inverse perovskite InLa3O, +1.5% strain applied along the [110] axis | DFT (LDA) | calculated E_g: 0.0 eV; vs experimental value: unstrained InLa3O (perovskite, Pm-3m): band gap 0 eV (a metal, no gap)
LaY3C8 [Immm] | DFT (r2SCAN) | formation enthalpy: -0.4 eV atom⁻¹